Simulation summary

tetragonal KB<sub>5</sub>C(110) (space group P4mm, #99) by band alignment in G0W0 (on r2SCAN's bands) (remark: a learned potential puts a cut that couldn't be used 0.43 J/m² lower) → G0W0 ionization potential 4.40 eV, one-shot GW electron affinity at the most stable facet 2.34 eV
HgBeSe2 (space group I-42d), (110) surface by band alignment in G0W0 (on r2SCAN's bands) → G0W0 ionization potential 6.63 eV, one-shot GW electron affinity at the most stable facet 4.50 eV
cubic Ba<sub>2</sub>BiScO<sub>6</sub>(100) (space group Fm-3m, #225), against: water by band alignment in G0W0 (on r2SCAN's bands) (remark: from the mean of two faces 1.6 eV apart; about 1.2 eV more on a face of like energy) → G0W0 ionization potential 6.11 eV, EA (G0W0) 2.21 eV, G0W0 driving force for oxygen evolution at pH 7 0.85 eV
monoclinic Pb<sub>3</sub>Zr<sub>2</sub>TiO<sub>12</sub>(010) (space group P2/c, #13) by band alignment in G0W0 (on r2SCAN's bands) (remark: about 0.9 eV less on a face of like energy) → G0W0 ionization potential 8.37 eV, one-shot GW electron affinity at the most stable facet 6.52 eV
zinc-blende BP (space group F-43m), (110) surface, atoms: as cut by band alignment in G0W0 (on r2SCAN's bands) → G0W0 ionization potential 6.39 eV, EA (G0W0) 4.25 eV
trigonal ZnGaIO<sub>6</sub>(10-10) (space group P321, #150) by band alignment in G0W0 (on r2SCAN's bands) (remark: about 1.3 eV less on a face of like energy; a learned potential puts a cut that couldn't be used 0.24 J/m² lower) → G0W0 ionization potential 10.35 eV, one-shot GW electron affinity at the most stable facet 6.87 eV
orthorhombic SrTa<sub>2</sub>N<sub>4</sub>(110) (space group Cmcm, #63) by band alignment in G0W0 (on r2SCAN's bands) (remark: about 0.4 eV less on a face of like energy) → G0W0 ionization potential 4.83 eV, one-shot GW electron affinity at the most stable facet 3.81 eV
triclinic Cs<sub>4</sub>MgS<sub>3</sub>(100) (space group P-1, #2) by band alignment in G0W0 (on r2SCAN's bands) (remark: about 1.6 eV less on a face of like energy) → G0W0 ionization potential 4.78 eV, EA (G0W0) 0.47 eV
monoclinic TiNb<sub>2</sub>MoO<sub>10</sub>(001) (space group P2<sub>1</sub>, #4) by band alignment in G0W0 (on r2SCAN's bands) → G0W0 ionization potential 9.19 eV, one-shot GW electron affinity at the most stable facet 6.08 eV
triclinic Pt<sub>4</sub>Br<sub>7</sub>F<sub>9</sub>(100) (space group P1, #1) by band alignment in G0W0 (on r2SCAN's bands) (remark: from the mean of two unlike faces) → G0W0 ionization potential 9.11 eV, one-shot GW electron affinity at the most stable facet 6.14 eV
CsNaSe2 (space group Pmc21), (010) surface by band alignment in G0W0 (on r2SCAN's bands) → G0W0 ionization potential 3.90 eV, one-shot GW electron affinity at the most stable facet 0.98 eV
tetragonal LiAl<sub>2</sub>SbTe<sub>2</sub>(001) (space group I-4m2, #119) by band alignment in G0W0 (on r2SCAN's bands) → G0W0 ionization potential 4.85 eV, one-shot GW electron affinity at the most stable facet 2.36 eV
orthorhombic BaGeN<sub>2</sub>(010) (space group Cmce, #64) by band alignment in G0W0 (on r2SCAN's bands) → G0W0 ionization potential 2.97 eV, one-shot GW electron affinity at the most stable facet -0.73 eV
tetragonal InGaTeO<sub>6</sub>(110) (space group P4<sub>2</sub>nm, #102) by band alignment in G0W0 (on r2SCAN's bands) (remark: about 0.7 eV more on a face of like energy) → G0W0 ionization potential 9.48 eV, one-shot GW electron affinity at the most stable facet 6.21 eV
hexagonal LiMgB<sub>3</sub>C<sub>3</sub>(0001) (space group P6<sub>3</sub>22, #182) by band alignment in G0W0 (on r2SCAN's bands) → G0W0 ionization potential 4.05 eV, one-shot GW electron affinity at the most stable facet 2.20 eV
orthorhombic Pb<sub>3</sub>Ti<sub>2</sub>W<sub>2</sub>O<sub>13</sub>(010) (space group Fmm2, #42) by band alignment in G0W0 (on r2SCAN's bands) → G0W0 ionization potential 9.04 eV, one-shot GW electron affinity at the most stable facet 6.97 eV